orthorhombic Bi$_3$SrBa (Pnna) by r²SCAN+rVV10 -> theoretical E$_g$ 0.00 eV
tetragonal UNI (P4/nmm) by PBE -> theoretical E$_g$ 0.00 eV
rhombohedral RhKSe$_2$ (R$\bar{3}$m) by r²SCAN+rVV10 -> theoretical E$_g$ 1.04 eV
orthorhombic Os$_2$SiB$_2$ (Cmmm) by r2SCAN -> theoretical E$_g$ 0.00 eV
orthorhombic Fe$_2$NaCsO$_4$ (C222$_1$) by r2SCAN -> theoretical E$_g$ 2.59 eV
Ba2TaIrSe6 (P-3m1) by PBEsol -> theoretical E$_g$ 0.40 eV
tetragonal BeZnMg$_2$Se$_4$ (I$\bar{4}$) by r²SCANh -> theoretical E$_g$ 3.70 eV
monoclinic InTlCs$_2$F$_6$ (C2/m) by HSE06 -> theoretical E$_g$ 5.48 eV
rhombohedral Li$_4$KBr$_5$ (R$\bar{3}$m) by r²SCAN+rVV10 -> theoretical E$_g$ 5.12 eV
orthorhombic KClO$_2$ (Cmcm) by HSE06 -> theoretical E$_g$ 3.97 eV
orthorhombic MgLi$_2$SiSe$_4$ (Pmn2$_1$) by DD-r²SCANH with spin-orbit coupling -> theoretical E$_g$ 4.31 eV
orthorhombic Mg$_2$BaLi$_2$Te$_4$ (C222) by PBEsol -> theoretical E$_g$ 1.60 eV